Computed values

orthorhombic YMgB₄ (space group No. 65) by r2SCAN meta-GGA => magnetization M 0.00 μ_B/atom